| crystal | system | functional | remark | result |
|---|---|---|---|---|
| melt-quenched amorphous InGaZnO4 (quench rate 270 K/ps) | O atom (bonded to 2 Ga and 1 Zn; 3.87 Å from the defect) at an O vacancy (charge 0; the missing O was bonded to 2 In and 1 Zn; nearest metals Zn at 1.7 Å, In at 1.8 Å, In at 2.3 Å, Ga at 3.2 Å and Ga at 3.2 Å) | r²SCAN | such values missed their lab check; a learned potential made the glass | quadrupole coupling C_Q of ¹⁷O 5.70 MHz; field-gradient asymmetry η 0.32 |
| amorphous indium-zinc oxide (1:2 In:Zn) | O atom (bonded to 2 In and 2 Zn; 3.16 Å from the defect) at an O vacancy holding one H (charge +1; as H on metal; the missing O was bonded to 4 In; nearest metals In at 1.9 Å, In at 2.2 Å, In at 2.5 Å, Zn at 2.9 Å and In at 2.9 Å) | LAK on r2SCAN geometries | such values missed their lab check; a learned potential made the glass | quadrupole coupling C_Q of ¹⁷O 2.53 MHz |
| In-Ga-Zn oxide (amorphous, 4:1:1 metal atomic ratio) | O atom (bonded to 4 In at 2.07 to 2.32 Å), melt-quench model no. 3, without defects | r2SCAN with semicore states | such values missed their lab check; a learned potential made the glass | quadrupole coupling C_Q of ¹⁷O -2.67 MHz |
| In-Ga-Zn oxide (amorphous, 2:2:1 metal atomic ratio) | O atom (bonded to 2 In, 1 Ga and 1 Zn; 2.77 Å from the defect) at interstitial H (charge -1; as H on metal; nearest metals In at 1.9 Å, In at 2.0 Å, In at 2.8 Å, In at 3.1 Å and In at 3.4 Å) | LAK on r2SCAN geometries | such values missed their lab check; a learned potential made the glass; usually not the lowest form at this charge; the sign means little, as η is near 1 | quadrupole coupling C_Q of ¹⁷O -1.43 MHz |
| Ga2O3 in the amorphous state | O atom (bonded to 3 Ga; to 2 Ga without the defect; 2.83 Å from the defect) at an O vacancy holding one H (charge -1; as H on metal; the missing O was bonded to 4 Ga; nearest metals Ga at 1.9 Å, Ga at 2.1 Å, Ga at 2.2 Å, Ga at 2.3 Å and Ga at 3.2 Å) | LAK on r2SCAN geometries | such values missed their lab check; a learned potential made the glass; metals trap two of the electrons, and in HSE06 such forms are almost never as stable as charge +1 | quadrupole coupling C_Q of ¹⁷O 5.14 MHz |
| amorphous In2O3 | O atom (bonded to 3 In; 3.54 Å from the defect) at an O vacancy (charge 0; the missing O was bonded to 4 In; nearest metals In at 1.6 Å, In at 1.8 Å, In at 2.2 Å, In at 2.5 Å and In at 3.6 Å) | HSE06 on r2SCAN geometries | such values missed their lab check; a learned potential made the glass | quadrupole coupling C_Q of ¹⁷O 4.68 MHz |
| In-Ga-Zn oxide (amorphous, 3:1:2 metal atomic ratio) | O atom (bonded to 1 In, 1 Ga and 2 Zn; 3.90 Å from the defect) at an O vacancy holding one H (charge +1; as H on metal; the missing O was bonded to 2 In, 1 Ga and 1 Zn; nearest metals Zn at 1.8 Å, In at 2.0 Å, In at 2.1 Å, Ga at 2.8 Å and Ga at 3.5 Å) | HSE06 on r2SCAN geometries | such values missed their lab check; a learned potential made the glass | quadrupole coupling C_Q of ¹⁷O -2.61 MHz |
| In-Ga-Zn oxide (amorphous, 2:1:2 metal atomic ratio) | O atom (bonded to 3 In and 1 Ga at 1.89 to 2.28 Å), melt-quench model no. 3, without defects | LAK on r2SCAN geometries | such values missed their lab check; a learned potential made the glass | quadrupole coupling C_Q of ¹⁷O 2.01 MHz |